Calculated properties

| compound | space group | system | theory | computed band gap E$_g$ [eV] |
|---|---|---|---|---|
| Rb2YScSe4 | P2/m | +1.2% uniaxial strain along [001] | GW (G0W0@PBEsol) | 2.99 |
| tetragonal Li$_2$CdSiSe$_4$ | I-4 | - | r²SCAN50 | 5.93 |
| cubic MgScCuSn | F-43m | same cell size and shape as MgScPdSn | hybrid DFT (HSE06) | 0.00 |
| MoRhP | P-62m | - | DFT-PBEsol | 0.00 |